Calculated properties

1. Na2CrO3 (Cmc2_1): r2SCAN volume 13.6 Å³ per atom
2. LiMgPdSn-type CrFeCoGa: r2SCAN volume 12.0 Å³ per atom
3. K2TiP2 (I-42d): r2SCAN volume 27.4 Å³ per atom
4. CaEr6Ir2Po2 (Imm2): r2SCAN volume 27.4 Å³ per atom
5. YZrPS2 (Fddd): r2SCAN volume 24.5 Å³ per atom
6. Na2LiScO2(N3)2 (Cm): r2SCANh volume 11.8 Å³ per atom
7. USiB (Imma), spin-restricted: r2SCAN volume 13.7 Å³ per atom
8. ScIr2B2 (Fddd): r2SCAN volume 13.8 Å³ per atom